Simulation summary

- Cd2MgSTe2 (space group I-4m2): DFT-PBEsol volume per atom 30.5 Å³ per atom
- ilmenite-type ZnGeO3 (space group R-3): DFT-PBEsol frequency of the lowest Γ-point optical mode (negative values denote imaginary frequencies) 125.8 cm^-1, direction-averaged optical dielectric constant 4.467, long-wavelength refractive index n∞ averaged over polarisation directions 2.113